First-principles data

Compound; Symmetry; System; Functional; Remark; Result
H-terminated Si(100)-(2×1), one H per surface dimer atom; -; reaction aniline → NHPh* + H* (by N-H scission, opening one of the surface's Si-Si bonds), A = 1.18 nm², P = 10 Pa; transition-state theory on ωB97M-V//r2SCAN+rVV10; "r2SCAN+rVV10 missed its lab check on sticking probabilities; the saddle covers only part of the step"; "Arrhenius E_a of the reaction from the adsorbed state at 250 °C 1.05 eV; log10(k/s⁻¹) from the adsorbed state at 250 °C 1.1; log10 of the reverse rate constant in s⁻¹ at 250 °C -1.6; log10(r_fwd / s⁻¹) per site at 250 °C, reverse reaction neglected -7.3"
gas-phase reaction B(NEtMe)3 → BH(NEtMe)2 + MeN=CHMe; -; -; CCSD(T)//PBE0-D3(BJ); not checked against measurements; single-step enthalpy barrier at 298 K 287.0 kJ mol⁻¹
monoclinic HfO2; P21/c, monoclinic; sulfur–vacancy complex (S_O–V_O), at the energy minimum of the migration path; PBEsol; "a rival form or path lies close; not checked against measurements"; "minimum principal component of the elastic dipole tensor, charge state +2, Fermi level at the valence band maximum (positive for expansion) 4.7 eV; intermediate principal component of the defect elastic dipole in charge state +2, Fermi energy at the valence-band maximum, positive for a defect that expands the host 11.2 eV; elastic dipole tensor, max. principal value (q = +2, E_F at VBM, > 0 for expansion) 14.9 eV"
an isolated pair of neutral Se and I atoms; -; lowest electronic state found, head-on collision, by centre-of-mass energy; scalar-relativistic CCSD(T); not checked against measurements; "distance of closest approach r_0 at E = 1 eV 1.982 Å; distance of closest approach r_0 at E = 3 eV 1.892 Å; distance of closest approach r_0 at E = 10 eV 1.715 Å; distance of closest approach r_0 at E = 30 eV 1.487 Å; distance of closest approach r_0 at E = 100 eV 1.190 Å; distance of closest approach r_0 at E = 300 eV 0.925 Å"
the gas-phase dissociative ionization e⁻ + Si(OEt)3 → Si(OEt)2⁺ + OEt + 2 e⁻; -; -; B2GP-PLYP-D3(BJ)//ωB97X-D3(BJ); "not checked against measurements; a structure keeps a stray imaginary mode"; 0 K thermochemical threshold energy 11.07 eV
second transition state in the aqueous oxidation of the Ge-Si bond of Ge(SiH3)2(OH)-SiH3 (a cluster model of SiGe) by HO2⁻; -; "3 further explicit waters, etchant at 1 mol/L, multistep oxidation; at this point: Ge-Si breaks"; B3LYP-D4/C-PCM; -; "Ge–Si_LG distance (LG: leaving group) 3.015 Å; magnitude of the imaginary frequency ν‡ 48 cm⁻¹"
TiSi2 (titanium silicide); Fddd, orthorhombic; freestanding 1.24 nm thick membrane with (010) surface orientation, made, a < b < c, 18 atomic layers, both surfaces Si-terminated and cut 0.72 Å above the next Ti layer, T = 300 K, transport along [100], projected onto atomic spheres; r²SCAN; -; "proportion of the total ballistic conductance G_bal in atomic plane 13 from the top (a plane of silicon) 1.2 %; proportion of the total ballistic conductance G_bal in atomic plane 14 from the top (a plane of titanium) 12.0 %; proportion of the total ballistic conductance G_bal in atomic plane 15 from the top (a plane of silicon) 1.3 %; proportion of the total ballistic conductance G_bal in atomic plane 16 from the top (a plane of silicon) 1.7 %; proportion of the total ballistic conductance G_bal in atomic plane 17 from the top (a plane of titanium) 16.3 %; proportion of the total ballistic conductance G_bal in atomic plane 18 from the top (a plane of silicon) 2.4 %"
the reaction RuOF* → RuO* + F* on Ru(0001) precovered with 23.6 B per nm²; -; 1.02 nm² cell; r2SCAN+rVV10//rev-vdW-DF2; "the same calculation in rev-vdW-DF2 missed its lab check on clean surfaces' barriers; a pose with a barely broken bond is lower; an adsorbed state may be short-lived; the layer has a lower arrangement that the search missed; the surface itself rearranges; the search may have missed a lower arrangement of the layer; only an estimate, as no saddle converged"; reaction barrier measured from the adsorbed reactant 0.13 eV